r2SCAN+D3(BJ) gives Sn2S3Se [P3m1] a unit cell dimension a of 3.702 Å and a c-axis lattice parameter of 12.05 Å.
HSE predicts that a Ti-on-Sc substitution in LiSc2RuO6 [P21/c] (on 1 of 8 sublattice sites) (remark: not the ground state) has an energy of substitution of 0.58 eV.